DFT (PBEsol) predicts that TiIrGe (space group P-6m2) has a single-crystal elastic constant C13 of 80.89 GPa, a single-crystal elastic constant C33 of 363.9 GPa, a single-crystal elastic constant C44 of 63.05 GPa, an unscreened plasma energy averaged over polarisation directions of 5.142 eV, a Drude ħω_p (ab-plane component) of 4.477 eV and an unscreened plasma frequency along c of 6.264 eV.
PET-OMat-S (machine-learned potential) gives Zn<sub>2</sub>ScSn (space group P4/mmm) (remark: without LO-TO splitting) a highest phonon wavenumber at q = 0 (without LO–TO splitting) of 246 1/cm.
DFT (PBEsol) gives Ca<sub>3</sub>Si<sub>5</sub> (space group P-62m) a resistivity ρ at 300 K of 61.8 uOhm cm.
DFT (r2SCAN) predicts that ZrSn3S5Se3 (space group R3m) has a calculated energy band gap of 0.56 eV.
rigid-ion Morse (force field) predicts that MnNiO<sub>2</sub> (space group Cmmm) (remark: doubtful; without LO-TO splitting) has a highest phonon wavenumber at q = 0 (without LO–TO splitting) of 692 1/cm.
PET-OMAD-S (machine-learned potential) gives SrCa<sub>2</sub>Zn (space group P4mm) a compression modulus of 21 GPa.
hybrid DFT (HSE06) predicts that BaSc2AgZn (space group I4mm) has a near-Fermi-level density of states (DOS, window half-width ≈ 0.2 eV) of 0.989 states/eV per atom, a polycrystalline shear modulus in the Voigt-Reuss-Hill approximation of 14.66 GPa, a Young's modulus (Voigt–Reuss–Hill average) of 38.93 GPa, a single-crystal elastic constant C11 of 68.69 GPa, a single-crystal elastic constant C12 of 27.77 GPa and a single-crystal elastic constant C13 of 28.71 GPa.
DFT (PBEsol) predicts that BaCuBSe<sub>3</sub> (space group C2/m) (remark: doubtful) has a hole effective mass (harmonic mean over directions) of 0.490 m_0.